We ran r2SCAN meta-GGA on La4Ni2Hg3 (space group P2/m) and found that its absorption of a small sphere in water (400 to 700 nm) is 21 μm²/μm³ and its absorption of a small sphere in water (700 to 1350 nm) is 5.6 μm²/μm³. We ran r2SCAN meta-GGA on Y$_3$Zn$_2$Si$_4$ (space group C2/m) and found that its absorption of a small sphere in water (400 to 700 nm) is 15 μm²/μm³ and its absorption of a small sphere in water (700 to 1350 nm) is 4.4 μm²/μm³. We ran r2SCAN meta-GGA on MnNi$_3$Zn$_4$ (space group Immm) and found that its absorption of a small sphere in water (400 to 700 nm) is 17 μm²/μm³ and its absorption of a small sphere in water (700 to 1350 nm) is 4.1 μm²/μm³. We ran r2SCAN meta-GGA on LaY$_2$Sn (space group P4/mmm) and found that its absorption of a small sphere in water (400 to 700 nm) is 21 μm²/μm³ and its absorption of a small sphere in water (700 to 1350 nm) is 6.3 μm²/μm³. We ran r²SCAN+rVV10 on Sr$_2$SnBi$_4$ (space group P$\bar{4}$m2) and found that its absorption of a small sphere in water (400 to 700 nm) is 16 μm²/μm³ and its absorption of a small sphere in water (700 to 1350 nm) is 8.0 μm²/μm³. When PdPtAuZn (space group F-43m) is calculated with r2SCAN meta-GGA, the absorption of a small sphere in water (400 to 700 nm) is 20 μm²/μm³ and the absorption of a small sphere in water (700 to 1350 nm) is 5.2 μm²/μm³. We ran r2SCAN meta-GGA on Mg$_2$WRh$_3$ (space group P4/mmm) and found that its absorption of a small sphere in water (400 to 700 nm) is 16 μm²/μm³ and its absorption of a small sphere in water (700 to 1350 nm) is 4.4 μm²/μm³. When CaIrZn$_4$ (space group Pmma) is calculated with r2SCAN meta-GGA, the absorption of a small sphere in water (400 to 700 nm) is 24 μm²/μm³ and the absorption of a small sphere in water (700 to 1350 nm) is 4.5 μm²/μm³. When Pt3AgB (space group R-3m) is calculated with r2SCAN meta-GGA, the absorption of a small sphere in water (400 to 700 nm) is 20 μm²/μm³ and the absorption of a small sphere in water (700 to 1350 nm) is 4.4 μm²/μm³. We ran r2SCAN meta-GGA on Zr$_4$SiC$_2$ (space group Cmcm) and found that its absorption of a small sphere in water (400 to 700 nm) is 13 μm²/μm³ and its absorption of a small sphere in water (700 to 1350 nm) is 6.8 μm²/μm³. We ran r2SCAN meta-GGA on Zr$_3$Tc (space group Immm) and found that its absorption of a small sphere in water (400 to 700 nm) is 10 μm²/μm³ and its absorption of a small sphere in water (700 to 1350 nm) is 4.9 μm²/μm³. When YMg$_4$Au$_2$ (space group P4$_2$/mnm) is calculated with r2SCAN meta-GGA, the absorption of a small sphere in water (400 to 700 nm) is 21 μm²/μm³ and the absorption of a small sphere in water (700 to 1350 nm) is 3.5 μm²/μm³. When TiVMoCo (space group P4mm) is calculated with r2SCAN meta-GGA, the absorption of a small sphere in water (400 to 700 nm) is 9.5 μm²/μm³ and the absorption of a small sphere in water (700 to 1350 nm) is 2.9 μm²/μm³. We ran r²SCAN+U on CaNiO$_3$ (space group I4/mcm) and found that its absorption of a small sphere in water (400 to 700 nm) is 32 μm²/μm³ and its absorption of a small sphere in water (700 to 1350 nm) is 17 μm²/μm³. We ran r2SCAN meta-GGA on VCu$_2$ (space group I4/mmm) and found that its absorption of a small sphere in water (400 to 700 nm) is 14 μm²/μm³ and its absorption of a small sphere in water (700 to 1350 nm) is 5.7 μm²/μm³. We ran r2SCAN meta-GGA on Ti$_2$Ga (space group P6$_3$/mmc) and found that its absorption of a small sphere in water (400 to 700 nm) is 13 μm²/μm³ and its absorption of a small sphere in water (700 to 1350 nm) is 4.3 μm²/μm³. We ran r2SCAN meta-GGA on DyIr3B2 (space group P6/mmm) and found that its absorption of a small sphere in water (400 to 700 nm) is 14 μm²/μm³ and its absorption of a small sphere in water (700 to 1350 nm) is 4.8 μm²/μm³. When ZrTiRh$_2$ (space group P4/mmm) is calculated with r2SCAN meta-GGA, the absorption of a small sphere in water (400 to 700 nm) is 13 μm²/μm³ and the absorption of a small sphere in water (700 to 1350 nm) is 4.2 μm²/μm³. When Lu$_3$Ni$_7$B$_2$ (space group P6$_3$/mmc) is calculated with r2SCAN meta-GGA, the absorption of a small sphere in water (400 to 700 nm) is 17 μm²/μm³ and the absorption of a small sphere in water (700 to 1350 nm) is 4.2 μm²/μm³. When Pd$_4$Cu$_3$Si (space group I4/mmm) is calculated with r2SCAN meta-GGA, the absorption of a small sphere in water (400 to 700 nm) is 21 μm²/μm³ and the absorption of a small sphere in water (700 to 1350 nm) is 5.1 μm²/μm³. We ran r2SCAN meta-GGA on Pt$_3$Al$_2$ (space group P$\bar{3}$m1) and found that its absorption of a small sphere in water (400 to 700 nm) is 20 μm²/μm³ and its absorption of a small sphere in water (700 to 1350 nm) is 4.9 μm²/μm³. When Mg$_6$ZnGa (space group I4/mmm) is calculated with r2SCAN meta-GGA, the absorption of a small sphere in water (400 to 700 nm) is 5.4 μm²/μm³ and the absorption of a small sphere in water (700 to 1350 nm) is 1.4 μm²/μm³. When La$_2$RuPd$_3$Ge$_4$ (space group P$\bar{4}$m2) is calculated with r2SCAN meta-GGA, the absorption of a small sphere in water (400 to 700 nm) is 21 μm²/μm³ and the absorption of a small sphere in water (700 to 1350 nm) is 5.9 μm²/μm³. When Zr$_{10}$CuSn$_7$ (space group P$\bar{3}$1m) is calculated with r2SCAN meta-GGA, the absorption of a small sphere in water (400 to 700 nm) is 14 μm²/μm³ and the absorption of a small sphere in water (700 to 1350 nm) is 5.5 μm²/μm³.